Calculated properties

Compound; Symmetry; Functional; Optical reflectivity R at 450 nm [%]; Optical reflectivity R at 550 nm [%]; Optical reflectivity R at 633 nm [%]; Optical reflectivity R at 650 nm [%]
HfV4Mn5; P4/mmm; DFT-r2SCAN; 47; 47; 48; 49
MgPd2Ga2; #127; DFT-r2SCAN; 53; 61; 62; 62